{"formula": "(111)-oriented intermetallic AuAg3In8 surface", "sg": "Pm-3m, No. 221", "case": "d_slab = 11.4 Å", "xc": "r2SCAN", "remark": "doubtful", "work function φ [eV]": 4.12}
{"formula": "Ag5F4Br", "sg": "I4/m", "xc": "HSE06", "mean atomic volume [Å³ per atom]": 17.2}
{"formula": "IrGe4 (iridium germanide)", "sg": "P3121, No. 152", "case": "rhenium dopant on a germanium site (Re_Ge) (site 2 of 3), 1 of 24 replaced", "xc": "r²SCAN+D3(BJ)", "energy of substitution [eV]": 2.34}
{"formula": "(11-20)-oriented intermetallic Ru3Ni surface", "sg": "P-6m2, No. 187", "case": "d_slab = 4.0 Å", "xc": "r2SCAN", "surface energy σ [J/m2]": 3.11}
{"formula": "Tl3Cd2I7", "sg": "Pbam", "case": "(010) surface, 22.1 Å film", "xc": "r2SCAN", "EA [eV]": 3.66}
{"formula": "(100)-oriented intermetallic CaCuSn surface", "sg": "P4/nmm, No. 129", "case": "d_slab = 6.7 Å", "xc": "PBEsol", "remark": "doubtful", "N(E) within ~0.2 eV of EF [states/eV per atom]": 0.597}
{"formula": "intermetallic Fe2Ir3Zn", "sg": "P4/mmm, No. 123", "xc": "MVS", "net magnetization [μB/atom]": 1.33}
{"formula": "intermetallic Zr5AlSn2", "sg": "C2/c, No. 15", "case": "neutral zirconium-on-tin antisite (Zr_Sn), supercell of 32 atoms", "xc": "PBEsol", "N(E) within ~0.4 eV of EF [states/eV per atom]": 0.980}